{"formula": "AlIn5N6", "sg": "R3", "xc": "revTPSS", "remark": "doubtful: the gap is so narrow that the bands may be crossed or inverted", "theoretical Eg (direct) [eV]": 0.064}
{"formula": "Ga2MoO6", "sg": "P42/mnm", "xc": "WC", "theoretical Eg (direct) [eV]": 0.589}